Compound; Symmetry; System; Theory; Remark; Result; experimental value
Sr2SnF8; C2/m; -; HSE; doubtful: it includes the strain energy of another functional's geometry; formation energy -3.43 eV/atom; -
MnCo7; P-6m2; -; GGA-PBEsol; doubtful; "elastic constant C13 115.0 GPa; elastic constant C33 451.2 GPa; elastic constant C44 115.5 GPa; largest spin moment on one atom 2.355 μB; Poisson's ratio (Hill average) 0.262; longitudinal speed of sound in a polycrystal 6.513 km/s"; -
β-SnS; Cmcm; uniaxial [010] strain of +0.8%; HSEsol; -; computed band gap 0.49 eV; unstrained SnS (orthorhombic, Pnma): band gap 1.08 eV
C2H6Zn; P21/c; at p = 6 GPa; HSE06+D3; -; computed band gap 5.05 eV; -
Fe6InSi; P-6m2; -; PBEsol+DMFT; -; computed band gap 0.00 eV; -
MnP-type IrSi; -; -; BLYP; -; computed band gap 0.00 eV; -
FeCuSn; Cmcm; -; r²SCAN; -; formation energy 0.21 eV/atom; -
ordered MgS0.5Se0.5; P3m1; -; PET-MAD-S 1.6 (machine-learned potential); -; formation energy -1.57 eV/atom; -
VAg6In; P4/mmm; -; LDA; not the ground state; magnetic moment 0.37 μB/atom; -
ordered Na0.5Li0.5GeCl3; R3; -; GGA-PBEsol; -; static dielectric constant 8.8; -
Sc2CrCu9; P4/mmm; fixed Sc2CrNi9 cell; r²SCAN; -; magnetic moment 0.38 μB/atom; -
IF5; Cmc21; at p = 4 GPa; CAM-B3LYP; -; computed band gap 9.17 eV; -
HfTaV2C4; C2/m; uniaxial ε_[100] = +4.5%, ε⊥ = 0; r²SCAN; doubtful: the average over energy may be far from the value at the Fermi level itself, and can even change the other way; density of states within about 0.2 eV of the Fermi level 0.414 states/eV per atom; -
W3S2; I4/mmm; -; rVV10; -; density of states within about 0.2 eV of the Fermi level 0.832 states/eV per atom; -
Mn3Co5; Pmm2; under biaxial strain of +4.5% in the (001) plane; PET-OMat-S (machine-learned potential); -; "energy relative to the unstrained cell 31.30 meV/atom; mean in-plane stress, positive in tension 11.74 GPa"; -
K2PdH6; Fm-3m; -; PET-MAD-S 1.6 (machine-learned potential); without LO-TO splitting; highest zone-center phonon 2019 cm-1; -
NbSn2S4Se2; P3m1; -; BEEF-vdW; -; computed band gap 0.00 eV; -
AlN; Fm-3m; uniaxial ε_[001] = +1.5%, ε⊥ = 0; TASK; -; electron effective mass 0.33 m_e; -
NaInSnTe4; I-4; -; GW (G0W0 from r2SCAN); -; computed band gap 2.38 eV; -
matlockite-type CaFCl; -; under biaxial strain of +2.4% in the (001) plane; evGW@r2SCAN; -; computed smallest direct gap 10.08 eV; -
BaTiS4; C2/c; +2% biaxial strain in the (100) plane, other dimensions held; GGA-PBEsol; doubtful; hole mass (harmonic mean over directions) 1.063 m_e; -
CaCdSn; P63/mmc; -; r²SCAN; -; density of states within about 0.2 eV of the Fermi level 0.180 states/eV per atom; -
Au7Ni2; P-31m; -; SevenNet-l3i5 (machine-learned potential); -; lowest optical phonon at the zone centre (negative if imaginary) 16.00 cm⁻¹; -
WAl4; I4/m; -; revTPSS; -; density of states within about 0.2 eV of the Fermi level 0.503 states/eV per atom; -
Sc2GeS4; C2/m; -; SCAN0; -; computed band gap 1.96 eV; -
C9H5N; P-1; at p = 1 GPa; HSE06+D3(BJ); doubtful; electron effective mass 2.04 m_e; -
ZrSnSSe3; -; 2D sheet, uniaxial strain of +2% in the sheet plane, transverse to the shortest primitive vector, no Poisson relaxation; r²SCAN; doubtful; electron affinity 5.87 eV; -
Al3N2Sb; Immm; -; PBEsol+D3; -; density of states within about 0.2 eV of the Fermi level 0.216 states/eV per atom; -
Zn2Co; C2/m; -; r²SCAN; -; computed band gap 0.00 eV; -
CsKSeF6; P312; -; r²SCAN; -; median energy of the optical transitions 8.893 eV; -
IrCo2PdGa4; R-3m; -; MACE-MPA-0 (machine-learned potential); -; "shear modulus (Hill average) 34.34 GPa; Young's modulus (Hill average) 96.65 GPa; elastic constant C11 234.5 GPa; elastic constant C12 149.5 GPa; elastic constant C13 133.7 GPa; elastic constant C33 260.8 GPa"; -
La3Al4Ge2; C2/m; -; GGA-PBEsol; -; lowest optical phonon at the zone centre (negative if imaginary) 72.62 cm⁻¹; -